Ba3CuScZrO7 (P4/nmm) by HSE06 => theoretical band-gap energy 3.66 eV
cubic Pr3SbSe3 (No. 214) by HSE06 (remark: 4f levels left out) => theoretical band-gap energy 0.80 eV